{"formula": "HfZrO4", "sg": "Pc", "case": "vacancy of O next to a vacancy of O, on the O site with 2 Hf + 2 Zr neighbours at a mean 2.19 Å and the O site with 2 Hf + 2 Zr neighbours at a mean 2.19 Å, net spin 1 μB at charge +1 and 0 μB at charge 0, in a metastable form at charge +1", "xc": "DD-r2SCAN", "transition level ε(+/0) measured from the VBM [eV]": 4.31, "transition level ε(+/0) measured down from the CBM [eV]": 2.02}
{"formula": "tetragonal Ta", "sg": "P4_2/mnm", "case": "interstitial He diffusion, highest-energy TS for 3D migration, He neighbors: 3 Ta", "xc": "r²SCAN", "vibrational quantum of He for the lower of two modes orthogonal to the reaction coordinate (rigid host) [meV]": 81, "upper local-mode energy ħω_⊥ of helium transverse to the path (frozen host) [meV]": 101}
{"formula": "unsupported (110) slab of rutile TiO2 (space group P42/mnm) containing 6 cation layers", "case": "bare 2×1 supercell of 38 Å² with 1 Zr substituting for Ti, dopants in cation layer 2 from the surface", "xc": "r2SCAN on r2SCAN+rVV10 geometries", "remark": "not checked against measurements", "solution energy (taking up monoclinic ZrO2 and giving off rutile TiO2) [eV per Zr]": 0.639, "ΔE_vac(doped) − ΔE_vac(undoped) with ΔE_vac taken as dopant-side face minus far face [eV]": 0.23}
{"formula": "cubic IrAl", "sg": "Pm-3m", "case": "vacancy-mediated Ta diffusion, Al-site substitutional–vacancy pair, vacancy also on the Al site", "xc": "r²SCAN", "Bader charge of Ta in the lowest-energy configuration [e]": 1.70, "magnetic moment of Ta in the lowest-energy state [Bohr magnetons]": 0, "ground-state relaxation volume [Å3]": 0.5, "nearest tantalum-iridium separation in the lowest-energy state [Å]": 2.59, "nearest tantalum-aluminum separation in the lowest-energy state [Å]": 3.02}
{"formula": "cassiterite (SnO2)", "case": "Zn at the Sn position (Zn_Sn), overall spin moment 3 μB when the defect charge is +1, 2 μB when it is 0", "xc": "HSE", "remark": "the same atoms are lower as another defect; such values missed their lab check", "photoluminescence linewidth at 0 K for recombination of a conduction-band electron with the defect in charge state +1 [eV]": 0.45}
{"formula": "slab of Pca2_1 Hf0.5Zr0.5O2(111) in contact on both sides with the (111) surface of short-circuited rhodium electrodes", "case": "6 cation planes thick, ordered alloy, fcc Rh strained to fit the film, abrupt single-domain model, polarization counted from cubic fluorite, with 1 O removed for each outermost cation at its top interface, polarized toward the top interface, at the interface that the polarization points away from", "xc": "r2SCAN+rVV10", "remark": "not checked against measurements", "areal density of contacts between oxygen in the film and rhodium in the electrode [per nm²]": 11.0, "shortest distance from a film oxygen atom to an electrode rhodium atom [Å]": 1.98, "avg. contact length, film O to electrode Rh [Å]": 2.19, "areal density of contacts between zirconium in the film and rhodium in the electrode [per nm²]": 17.7, "shortest distance from a film zirconium atom to an electrode rhodium atom [Å]": 2.86, "avg. contact length, film Zr to electrode Rh [Å]": 3.41}
{"formula": "amorphous Zr2Al2O7", "case": "reaction Al-O + H2 → Al-H + H-O of one molecule with one Al-O bond, at one 1.73 Å bond picked as typical, with the attacked Al bonded to 4 O, and the leaving O to 2 Al and 1 Zr at angles of 117° and 130° to the bond", "xc": "r2SCAN+rVV10", "remark": "barely checked against measurements; a learned potential made the glass; other bonds change too; probably about 0.2 eV too low, to judge by coupled cluster on molecules; the search is unsure in glasses with a metal; includes the molecule's move from another atom, where it may react more easily; the attacked bond doesn't fully break", "activation energy relative to the molecule's lowest-energy state next to the bond [eV]": 0.97}
{"formula": "oxygen-deficient In-doped rutile TiO2 (2 Ti-site In and 1 O vacancy in 24 f.u.)", "case": "most stable of the configurations tested, unstressed, P1 space group", "xc": "r2SCAN+rVV10", "remark": "not checked against measurements; the rutile cell can't hold a distortion that may lower it", "effective coordination number (ECoN) of In": 6, "max. In displacement from ideal site [Å]": 0.05, "max. O displacement from ideal site [Å]": 0.25}
{"formula": "cubic InAs", "sg": "F-43m", "case": "Cu interstitial at the (111) CTB, rotation twin, q = +1", "xc": "PBEsol on r2SCAN geometries", "remark": "not checked against measurements", "minimum segregation energy over sites in the planar fault, for the side of the polar fault on which the defect has the lower energy, negative if bound to the fault [eV]": -0.018}
{"formula": "alpha-Al2O3", "case": "Si at the Al position next to C at the Al position (Si_Al–C_Al), charge -1, spin 1/2, about C1 symmetry, nucleus: Si with 3 O at 1.61 to 1.63 Å and 1 C at 1.79 Å, part of the defect, 1.79 Å from the atom with the most spin", "xc": "PBEsol on HSE06 geometries", "Voronoi spin population of the atom [electrons]": 0.008}
{"formula": "AlN (P63mc) with Se on 2.78% of the N sites (1.3×10²¹ cm⁻³)", "case": "periodic array of neutral dopants, at the undoped r2SCAN lattice, site symmetry m, no spin-orbit coupling", "xc": "TASK on r2SCAN geometries", "remark": "not checked against measurements", "theoretical average majority-spin in-gap impurity band energy relative to the VBM [eV]": 4.19, "theoretical lower edge of the majority-spin in-gap impurity band relative to the VBM [eV]": 4.06, "theoretical in-gap impurity band (IB) upper edge for majority spin (VBM = 0) [eV]": 4.26, "electron occupancy of the in-gap impurity band in the majority-spin channel [%]": 100, "proportion of the impurity-induced majority-spin gap states residing on selenium [%]": 0.0, "projection of the spin-up (majority) in-gap impurity band onto the atoms adjacent to Se [%]": 23}
{"formula": "interstitial Li in amorphous TaB2", "case": "initially placed in the largest voids and relaxed, averaged over sites", "xc": "PBEsol on r2SCAN geometries", "remark": "not checked against measurements; a learned potential made the glass; the glass settled further at some sites", "solution energy with respect to elemental bulk Li [eV]": -0.29}
{"formula": "reaction Al(Me-amd)(C2H5)2* → Al(Me-amd)(C2H5)* + C2H5* on Al-terminated NiAl(100)", "case": "Me-amd: N,N'-dimethylacetamidinate", "xc": "harmonic transition-state theory on r2SCAN+rVV10//rev-vdW-DF2", "remark": "the same calculation in rev-vdW-DF2 missed its lab check on barriers; a bond is so stretched that an adsorbate may be little more than its pieces", "lg(k_fwd/s⁻¹) at 200 °C": 7.0, "lg(k_fwd/s⁻¹) at 300 °C": 8.0, "lg(k_fwd/s⁻¹) at 400 °C": 8.8}
{"formula": "hexafluoroacetylacetone (enol) adsorbed on bare Pt(111)", "case": "coverage 0.94 per nm², intact", "xc": "vdW-DF2", "remark": "the same calculation in r2SCAN+rVV10 missed its lab check", "adsorbate binding energy Eb (more negative = stronger binding) [eV]": -0.28}
{"formula": "amorphous Ga2O3 (a-Ga2O3)", "case": "O atom (of a hydroxyl; neighbours Ga at 1.83 Å (which has 4 O), Ga at 2.03 Å (6 O); H at 0.978 Å; 0.98 Å from the defect) at interstitial H (charge -1; as a hydroxyl; nearest metals Ga at 2.3 Å, Ga at 2.5 Å, Ga at 2.7 Å, Ga at 2.8 Å and Ga at 3.0 Å)", "xc": "r²SCAN", "remark": "not checked against measurements; a learned potential made the glass; metals trap two of the electrons; includes a lasting rearrangement of the glass; without the cell's charged background, about 0.2 eV higher per unit of positive charge; with the core hole its sign may differ", "initial-state O 1s core-level shift (CLS) from the mean O binding energy in the defect-free film [eV]": 0.35, "defect-induced initial-state shift in the O 1s binding energy of the same atom [eV]": 0.34}
{"formula": "reactant-side complex in the gas-phase protolytic ligand exchange InF3 + CH3CH(CH3)OH → In(CH3CH(CH3)O)F2 + HF", "case": "2S+1 = 1", "xc": "ωB97M-V//ωB97X-D3(BJ)", "remark": "not checked against measurements", "enthalpy at 298 K with respect to the infinitely separated reactants [kJ/mol]": -123.4}
{"formula": "cluster of 6 platinum atoms on hydroxylated monoclinic HfO2(-111) with terminal and bridging OH densities of 2.3 and 2.3 per nm²", "xc": "r2SCAN+rVV10", "remark": "this method missed its lab check; reactions weren't searched for, so a lower one may exist", "energy difference E(surface bonds broken) − E(lowest intact form) [eV]": -0.29}
{"formula": "AlN (space group P63mc) doped with 3.0×10²¹ cm⁻³ Te (6.25% of the N sublattice)", "case": "periodically repeated neutral dopants, lattice constants fixed at the undoped r2SCAN values, no SOC", "xc": "TASK on r2SCAN geometries", "remark": "not checked against measurements; the structure may be peculiar to so small a cell", "theoretical Ē(third-lowest majority-spin in-gap impurity band) − E_VBM [eV]": 2.45, "theoretical bottom of the third-lowest majority-spin impurity band in the gap (above the valence band edge) [eV]": 1.97, "theoretical top of the third-lowest majority-spin impurity band in the gap (above the valence band edge) [eV]": 2.69, "occupation of the third-lowest majority-spin in-gap impurity band [%]": 100, "share on Te of the third-lowest majority-spin impurity band in the gap [%]": 2.0, "share on Te's neighbors of the third-lowest majority-spin impurity band in the gap [%]": 37}
{"formula": "cleavage of the Si–Si bond in the Si cluster model SiH2(SiH3)-SiH3 by aqueous HF2⁻", "case": "extra explicit waters: 2, etchant: 1 M, mechanism: associative, path: alternative to the lowest found", "xc": "r2SCAN-D4/SMD//B3LYP-D4", "remark": "this method missed its lab check", "Gibbs free energy barrier at 25 °C (largest rise from the reactants or any preceding minimum) [kJ/mol]": 100.7}
{"formula": "(0001) face of low quartz (α-SiO2), terminated by geminal silanols at 9.7 per nm²", "case": "surface O atom (bonded to Si; accepting an H bond from N, accepting an H bond from O; level with the adsorbate-free surface's top heavy atom) beside reacted HNEt2 (turned into C4H12N (with H from the slab, with no bond to the surface)), areal coverage of 0.70 per square nanometer", "xc": "r2SCAN on r2SCAN+rVV10 geometries", "remark": "other products may be lower", "ground-state Bader charge of O [e]": -1.50, "Bader charge on O in the core-hole state, including the charge of the hole [e]": -0.84}
{"formula": "H_i close to the Si(001)–HfSiO4 boundary", "case": "0.1 Å into the Si from interface 1, the upper (001) face of Si against HfSiO4, bonded to 1 O at charge +1, bonded to 1 Si at charge -1, Fermi level at the VBM of Si, against H2 molecules", "xc": "r²SCAN", "remark": "one site in one model; its depth differs with its charge; not checked against measurements", "E_form(q = -1) [eV]": 1.29}
{"formula": "yttrium diffusion along the CSL heterointerface of Rh(111) and Al-terminated α-phase Al2O3(0001)", "case": "3:1 lattice match, 30° rotation, strains of -2.2% and -2.2% in Al2O3", "xc": "RPBE", "remark": "the same calculation in r2SCAN missed its lab check; an idealized interface; the cell's two interfaces act on each other across the thin layer", "activation enthalpy of diffusion in the [-101] direction, including any defect formation enthalpy [eV]": 2.03, "activation enthalpy of diffusion in the [1-21] direction, including any defect formation enthalpy [eV]": 2.03, "activation energy in the easiest direction minus the bulk value [eV]": -0.87, "Qgb,min − Q_bulk + E_seg [eV]": -2.93}
{"formula": "CH3O* on O-precovered Ir(111), 9.7 O nm⁻²", "case": "lateral cell area: 1.03 nm²", "xc": "rev-vdW-DF2", "remark": "this method missed its lab check on clean surfaces; the layer rearranges into a higher form than its reference, and a lower one may exist; the search may have missed a lower arrangement of the layer", "E_f [CH4(g)/H2O(g)/H2(g) reference] [eV]": 1.62, "shift in adsorption energy vs. the clean surface (positive if weaker) [eV]": 0.49}
{"formula": "the gas-phase protolysis MoCp2Cl2 + HCOOH → Mo(HCOO)Cp2Cl + HCl", "xc": "PBE0-D3(BJ)//ωB97X-D3(BJ)", "remark": "the same calculation in ωB97M-V missed its lab check on activation energies; spin-contaminated", "activation enthalpy at 298 K relative to the separated reactants on the singlet surface [kJ/mol]": 73.0}
{"formula": "a Si dangling bond (backed by one Ge, one O and one Si) near the interface of HfO2/SiO2 on Si0.5Ge0.5(001) strained to Si", "case": "0.4 Å into the Si0.5Ge0.5 from interface 4, the lower (001) face of Si0.5Ge0.5 against SiO2, total charge -1, reaction: Si-H + H in a bond of the channel → bare Si + H2", "xc": "HISS", "remark": "one path at one site in one model; the bonds that change differ from those named; the same calculation in HSE06 missed its lab check", "energy of the initial state relative to the neutral dangling bond alone, H2 in the gas and an electron at the conduction edge of Si0.5Ge0.5 [eV]": -1.08, "energy of the transition state relative to the neutral dangling bond alone, H2 in the gas and an electron at the conduction edge of Si0.5Ge0.5 [eV]": 0.68, "energy of the final state relative to the neutral dangling bond alone, H2 in the gas and an electron at the conduction edge of Si0.5Ge0.5 [eV]": -0.05}
{"formula": "bare Rh(111)", "case": "ordered monolayer of the carboxylic acid C8H8O2 (R-COOH → RCOO* + ½ H2, R = benzyl), 3.22 molecules per nm², 1 per cell", "xc": "rev-vdW-DF2", "mean molecule–substrate bond count [per molecule]": 2, "mean bonding distance between oxygen in the molecule and rhodium in the surface [Å]": 2.08}
{"formula": "anatase TiO2 with 1 Dy for Ti and 1 interstitial H in 16 formula units", "case": "lowest arrangement found, stress-free, space group Pm, the ideal anatase cell's axes a ≤ b", "xc": "PBEsol on r2SCAN+rVV10 geometries", "remark": "not checked against measurements", "mean Born effective charge Z*aa of Ti [e]": 6.26, "avg. Ti Born effective charge (BEC, bb component) [e]": 6.35, "⟨Z*cc⟩ of Ti [e]": 5.57, "mean Born effective charge Z*aa of Dy [e]": 3.99, "avg. Dy Born effective charge (BEC, bb component) [e]": 4.52, "⟨Z*cc⟩ of Dy [e]": 4.21}
{"formula": "Si(110), with one H on each top Si atom", "case": "ordered monolayer of the alkene C6H12 (Si-H* + R-CH=CH2 → Si-CH2CH2R*, R = butyl), 4.79 molecules per nm², 2 per cell", "xc": "optB88-vdW on rev-vdW-DF2 geometries", "remark": "this kind of calculation missed its lab check; such changes were mostly too negative", "work function shift relative to the uncoated surface, from the vacuum potential step in the absence of band bending [eV]": -0.69}
{"formula": "β-Si3N4(0001) surface terminated with 6.0 NH2 and 6.0 NH per nm²", "case": "band of the N-H stretch of weakly hydrogen-bonded NH bonded to two Si (one mode per cell) at the reacting site after the step N-HfCl3* + N2H4 → N-HfCl2(NHNH2)* + HCl (earlier: HfCl4 binds at N-H and loses Cl as HCl), A_cell = 1.5 nm²", "xc": "GGA-PBEsol", "remark": "not checked against measurements; the product may have lower forms; rough, from few k-points", "integrated IR absorption intensity per cell, summed over both in-plane polarisations [km/mol]": 84}
{"formula": "W(110) (clean surface)", "case": "Si atom (in Cl3Si; bonded to 3 Cl, and to 3 W of the surface) of the adsorbed product of the step SiCl4 → SiCl3* + Cl*, areal coverage of 0.88 per square nanometer", "xc": "r2SCAN ΔSCF on r2SCAN+rVV10 geometries", "remark": "not checked against measurements; the product may have lower forms", "shift in Si 2p3/2 core ionisation energy (binding energy plus adsorbate-free surface work function) relative to silicon attached to 4 Cl in SiCl4 gas [eV]": -3.97, "silicon 2p3/2 chemical shift (initial-state part, relative to silicon bonded to 4 Cl in SiCl4 vapour, after adding the work function of the surface without adsorbates) [eV]": -1.02, "final-state (FS) term of the Si 2p3/2 CLS (ref. Si bound to 4 Cl in SiCl4 gas, adsorbate-free surface WF added) [eV]": -2.95}
{"formula": "bare Al(111)", "case": "reaction B2H6 → H* + B2H5* (dissociative adsorption), 1.10 nm² cell", "xc": "transition-state theory on RPBE//r2SCAN+rVV10", "remark": "r2SCAN+rVV10 missed its lab check on barriers", "log₁₀ of the rate of crossing the barrier from the gas, per free site, in s⁻¹, at p = 1 Torr and T = 100 °C": -14.2, "log₁₀ of the rate of crossing the barrier from the gas, per free site, in s⁻¹, at p = 1 Torr and T = 200 °C": -10.6, "log₁₀ of the rate of crossing the barrier from the gas, per free site, in s⁻¹, at p = 1 Torr and T = 300 °C": -8.3, "log₁₀ of the rate of crossing the barrier from the gas, per free site, in s⁻¹, at p = 1 Torr and T = 400 °C": -6.5}
{"formula": "interstitial Ni in amorphous Zn2SiO4", "case": "EF halfway between the valence and conduction band edges", "xc": "DD-PBE0 on r2SCAN geometries", "remark": "not checked against measurements; a learned potential made the glass", "most stable charge state [e]": 2}